Simulation summary

DFT-HSE06 run on Cs3Rb2CuBi2 intermetallic (space group R-3m) finished: bulk modulus K = 13 GPa